DFT results

When an oxygen divacancy in hexagonal lanthana (P-3m1) (charge +1, spin 1/2, on the O site with 6 La at a mean 2.73 Å and the O site with 4 La at a mean 2.39 Å, about Cs symmetry, nucleus: La with 6 O at 2.33 to 2.74 Å, 6.69 Å from the atom with the most spin) is calculated with HSE06 (remark: hardly checked against measurements for such a metal; the orbital term is left out, and may be large; the isotropic part lacks core polarization), the A_iso(¹³⁹La) is 82.1 MHz and the lanthanum-139 axial hyperfine parameter b (with A∥ = a + 2b) is 14.6 MHz.